Computed values

Mo2CoB2 (space group P4/mbm) by r²SCAN -> resistivity times mean free path 16.9 ×10⁻¹⁶ Ω m², lowest plasma frequency 2.80 eV, resistivity times mean free path along best axis 16.5 ×10⁻¹⁶ Ω m²